Computed values

Calculations on a surface Ta atom (bonded to H and 10 Ta, and to Si of the adsorbate; 0.1 Å above the adsorbate-free surface's top heavy atom) beside the adsorbed product of the step SiH4 → SiH3* + H* on bare Ta(110) surface (surface coverage 0.81 nm⁻²) with r2SCAN+rVV10 (remark: the product may have lower forms) yield a d(Ta–H) of 1.94 Å, a shortest Ta-Ta bond distance of 2.75 Å, a longest Ta–Ta bond length of 3.41 Å and a tantalum–silicon bond distance to the adsorbate of 2.60 Å.
Calculations on a surface Ta atom (bonded to H and 5 N; 0.5 Å below the adsorbate-free surface's top heavy atom) beside reacted HI (split into I (on Ta) and H (on Ta)) on bare cubic TaN(100), distorted (coverage 0.65 per nm²) with r2SCAN+rVV10 (remark: the thin slab distorts; the surface is metastable, as it has a lower form; other products may be lower) yield a d(Ta–H) of 1.78 Å, a shortest Ta–N bond of 2.11 Å and a maximum Ta–N bond length of 2.36 Å.